DFT results

According to PET-MAD-S 1.6 (machine-learned potential), a neutral W vacancy in hP12-WB₂ (space group P6₃/mmc) (48-atom cell, B-rich growth conditions) has a defect formation energy of 0.77 eV.
According to PBE+D3(BJ), In₆Se₃TeS₂ (space group Cm) has an energy of formation of -0.48 eV/atom.
At the MACE-MPA-0 (machine-learned potential) level, ordered Mg₀.₅Zn₀.₅Sc₂S₄ (space group F4̄3m) shows a shear modulus (Hill average) of 26.98 GPa, a Young's modulus (Hill average) of 71.84 GPa, a highest zone-centre vibration of the computed cell of 355.7 cm⁻¹, an energy of mixing from MgSc2S4 and ZnSc2S4 in the Fd-3m structure of 0.648 meV/atom, a Poisson's ratio (Hill average) of 0.332 and a longitudinal speed of sound in a polycrystal of 6.071 km/s.
At the CHGNet 0.3.0 (machine-learned potential) level, ordered LiTa₀.₅Nb₀.₅O₃ (space group R3) shows a volume of 11.6 Å³/atom.
According to LDA, the (110) surface of Na2CdPb (space group F-43m) (8.0 Å film) (remark: doubtful: it includes the strain energy of another functional's geometry) has a surface energy of 0.57 J/m2.
According to optB88-vdW, a two-dimensional (2D) nanosheet of SbGaSe₂Te (space group R3m) (3L) (remark: doubtful: it includes the strain energy of another functional's geometry) has a cleavage energy of 0.40 J/m2.
At the PBEsol level, Ga₂InSb₃ (space group P3m1) shows an energy of formation of -0.10 eV/atom.
According to WC, a neutral Ba vacancy in tetragonal BaTiO3 (space group P4mm) (40-atom cell, from the pure elements) (remark: doubtful: it includes the strain energy of another functional's geometry) has a defect formation energy of 9.50 eV.